Computed values

r2SCAN+rVV10 run on FrNaHgSe2 in Cmme, no. 67 finished: energy separation between the two highest valence bands = 0.02 eV